First-principles data

Q: What does DFT-PBEsol give for PdSn4 in Ccce (+1% biaxial strain in the (001) plane) (remark: doubtful)?
A: The density of states within about 0.2 eV of the Fermi level is 0.406 states/eV per atom and the energy relative to the unstrained cell is 1.504 meV/atom.

Task: estimate the DFT (r2SCAN) result for Hf₃TiTa₄Si₄ in Amm2 (-1% uniaxial strain parallel to [010]).
Answer: longest distance from Hf to its first shell of neighbours 2.767 Å and mean transverse strain 0.138 %

Task: estimate the DFT-PBEsol result for AlGaNAs in Pmm2 (ordered Pmm2 structure with 67% unlike-atom pairs).
Answer: density of states within about 0.4 eV of the Fermi level 0.166 states/eV per atom and energy relative to the Pmm2 order with 44% unlike pairs -3.869 meV/atom

Task: estimate the DFT (r2SCAN) result for V3NiN in Pm-3m (remark: doubtful: a missing or small moment may come from starting with too little spin, or none).
Answer: bulk modulus 247 GPa

Task: estimate the rVV10 result for C₄H₆AuF₆N₂P in Pa3̄ (+1% uniaxial strain parallel to [110]) (remark: doubtful: the cell may not be fully relaxed).
Answer: energy relative to the unstrained cell -0.040 meV/atom

Task: estimate the SevenNet-0 (machine-learned potential) result for LaAuIn₅ in P4/mmm.
Answer: elastic constant C44 8.44 GPa, Poisson's ratio (Hill average) 0.413, longitudinal speed of sound in a polycrystal 2.705 km/s, transverse speed of sound in a polycrystal 1.041 km/s and elastic Debye temperature 118.5 K

Task: estimate the r2SCAN+D3(BJ) result for Li3GaN2 in Ia-3.
Answer: hole mass (harmonic mean over directions) 0.716 m_e

Task: estimate the MACE-MPA-0 (machine-learned potential) result for Na₂TeO₄ (disodium tellurate) in Cmcm.
Answer: formation energy -1.50 eV per atom
In the lab, Na2TeO4 (phase not stated) shows a formation enthalpy of -1270.7 kJ/mol, or -1.8814 eV/atom (298 K).

Q: What does SCAN give for CsKSe in P4/nmm (on the lattice of CsTlSe)?
A: The mean electron effective mass is 0.29 electron masses.

Task: estimate the hybrid DFT (HSE06) result for Rh₄Sb₄SeS₃ in R3 (+3% (0001) biaxial strain, out-of-plane dimension fixed) (remark: doubtful).
Answer: mean electron effective mass 2.33 electron masses

Task: estimate the vdW-DF2 result for In₂Sb₇ in P3̄1m.
Answer: formation energy 0.21 eV per atom

Q: What does rev-vdW-DF2 give for Mg₂Al₂Se₅ in P3̄m1 (sheared by +3% between the [11̄00] and [0001] axes)?
A: The mean electron effective mass is 0.17 electron masses.

Task: estimate the hybrid DFT (HSE06) result for PtCo₂Pd in P3m1.
Answer: density of states within about 0.2 eV of the Fermi level 0.464 states/eV per atom, spin polarisation near the Fermi level -44.37 % and largest spin moment on one atom 2.275 μB

Task: estimate the DFT (r2SCAN) result for Ca₂RuTaO₆ in C2/m.
Answer: net magnetic moment 0.10 μB per atom

Q: What does WC give for Sc₄BiSe₃ in Pmmm?
A: The density of states within about 0.2 eV of the Fermi level is 0.583 states/eV per atom.

Q: What does PET-OMat-S (machine-learned potential) give for HfZrAl₂N₄ in R3m?
A: The volume is 10.3 Å³ per atom.